Calculated properties

We ran HSE06 on IrP$_2$O$_6$ [C2/c] and found that its calculated VBM–CBM gap is 3.37 eV.
When TmTa$_2$Pt$_{15}$Sn$_2$ [I4/mmm] is calculated with r2SCAN (remark: 4f levels left out), the calculated VBM–CBM gap is 0.00 eV.
We ran DD-RSH-CAM with spin-orbit coupling on AlAs$_2$O$_6$ [P6$_3$] and found that its calculated VBM–CBM gap is 6.86 eV.
When CuInHfSe$_3$ [Cmcm] is calculated with HSE06, the calculated VBM–CBM gap is 0.94 eV.
We ran PBEsol on La$_3$NTe [Cmcm] and found that its calculated VBM–CBM gap is 0.00 eV.
We ran r2SCAN on LiMg$_7$B$_{16}$ [P6/mmm] and found that its calculated VBM–CBM gap is 0.00 eV.
We ran HSE06 on ordered NaBa$_{1.5}$Ca$_{2.5}$B$_3$N$_6$ [P-1] and found that its calculated VBM–CBM gap is 3.47 eV.
We ran r2SCAN+rVV10 on Li$_3$Sr$_2$AgTe$_4$ [P-3m1] and found that its calculated VBM–CBM gap is 2.22 eV.
We ran G0W0 with spin-orbit coupling on Mg3Be4Te7 [C2] and found that its calculated VBM–CBM gap is 3.26 eV.
We ran r2SCAN+rVV10 on Rb$_2$CdZn$_5$O$_7$ [Pmn2$_1$] and found that its calculated VBM–CBM gap is 1.06 eV.
We ran GW (G0W0@r2SCAN) on B$_{13}$C$_3$N$_{12}$ [P-3m1] (start: r²SCAN) and found that its calculated VBM–CBM gap is 2.13 eV.
We ran HSE06+D3 on RbH$_3$C$_4$O$_4$Cl$_4$ [P-1] and found that its calculated VBM–CBM gap is 5.78 eV.
As measured, V3O5 (semiconducting low-temperature phase, P2/c) has an optical gap of 0.62 eV (single crystal, 296 K, direct-transition plot, approximate, reflectance). When V$_3$O$_5$ (trivanadium pentoxide) [P-1] is calculated with r2SCAN+U, the calculated VBM–CBM gap is 0.50 eV.
When Ba$_3$Sc$_2$Te$_2$O$_{12}$ [P-6m2] is calculated with HSE06, the calculated VBM–CBM gap is 3.92 eV.
Measurements on CuSbSe2 (Pnma) find an optical gap of 1.05 eV (orthorhombic, single crystal, solvothermally grown). When příbramite (CuSbSe2) [Pnma] is calculated with r2SCAN+rVV10, the calculated VBM–CBM gap is 0.70 eV.
We ran r2SCAN on BaSc$_{24}$S$_{25}$ [I4/m] and found that its calculated VBM–CBM gap is 0.00 eV.
We ran HSE06 on Ba$_4$InAs$_3$Te [Pbam] and found that its calculated VBM–CBM gap is 1.38 eV.
When Sc$_2$RuSi$_2$ [P4/mbm] is calculated with PBEsol, the calculated VBM–CBM gap is 0.00 eV.
When LaB6 [Pm-3m] is calculated with r2SCAN, the calculated VBM–CBM gap is 0.00 eV.
When BaCuInS3 [Pmn21] is calculated with HSE06, the calculated VBM–CBM gap is 1.87 eV.
We ran HSE06 on ordered MnTe$_{0.0625}$S$_{0.9375}$ [I-43m] and found that its calculated VBM–CBM gap is 3.05 eV.
We ran HSE06 on Mg17Sb4Te11 [Imm2] and found that its calculated VBM–CBM gap is 2.45 eV.
When Na$_2$Si$_2$O$_5$ (disodium disilicate) [I4/m] is calculated with HSE06, the calculated VBM–CBM gap is 5.79 eV.
We ran HSE06 on Zn$_4$PS$_2$Cl [I-42m] and found that its calculated VBM–CBM gap is 2.82 eV.